| crystal | symmetry | method | remark | heat of formation [eV/atom] |
|---|---|---|---|---|
| Ba2SrBi2 | P-3m1 | RPA@r2SCAN | doubtful: it includes the strain energy of another functional's geometry | -1.06 |
| MoVS3Se | Cm | LDA | doubtful: it includes the strain energy of another functional's geometry | -1.00 |
| CaTl2PbBr6 | R3 | LDA | doubtful: it includes the strain energy of another functional's geometry | -1.39 |
| Sr2Pd6CuAg3 | P-6m2 | BEEF-vdW | - | -0.36 |